Mg₄CdSSe₄ (space group Imm2) / r²SCAN / electron effective mass m* 0.22 m0
Hf₃ZrC₂N₂ (space group Pmm2) / BEEF-vdW / cell volume per atom 12 A^3/atom
CaCuGa2Ge (space group I4mm) / r2SCAN+rVV10 / average DOS within approximately ±0.2 eV of the Fermi level 0.201 states/eV per atom
ZrPtZn2 (space group F-43m) / GGA-PBEsol / formation energy per atom -0.6 eV atom⁻¹
Y₄VP₂Se (space group P2/m) / AM05 / total magnetic moment per atom 0.5 μB per atom
Rb₂GeCl₂Br₄ (space group C2/m) / PET-MAD-S 1.6+D3(BJ) (machine-learned potential) (remark: doubtful) / softest optical mode frequency at q = 0 (negative if unstable) 28.48 cm^-1
Ni₂AuZn (space group Cmmm) / LDA / cell volume per atom 12 A^3/atom
Pt₂CuZn₅ (space group I4/mmm) / SG4 / cell volume per atom 14 A^3/atom
Ga₂Te₂BrI (space group Cm) / rVV10 / cell volume per atom 34 A^3/atom
In3BP4 (space group P-4m2) / GGA-PBEsol / cell volume per atom 21 A^3/atom
BAl₃PSb₃ (space group R3m) / r²SCAN / formation energy per atom 0.1 eV atom⁻¹
BaAuAgSn₂ (space group F222) / HSE / calculated band-gap energy 0.0 eV
AgAsO₃ (space group R3̄) / evGW0@r2SCAN / calculated band-gap energy 2.5 eV
Y4GaAs5 (space group Imm2) / GGA-PBEsol / softest optical mode frequency at q = 0 (negative if unstable) 22.66 cm^-1 / mean electronic dielectric constant ε_∞ 8.993 / zero-frequency electronic refractive index (directional average) 2.999
NaSr₂LaSe₄ (space group P2/m) / GGA-PBEsol / calculated band-gap energy 1.4 eV
ZrTi₃N₂S₂ (space group P3m1) / GGA-PBEsol / bulk elastic modulus 196 GPa